Calculated properties

YLuSi<sub>2</sub>O<sub>7</sub> (C2) by r²SCAN (remark: doubtful: it includes the strain energy of another functional's geometry) -> enthalpy of formation -3.53 eV per atom
gamma-GaSe (R3m), sheet, 1 layer by PET-OMAD-S+D3(BJ) (machine-learned potential) -> enthalpy of formation -0.43 eV per atom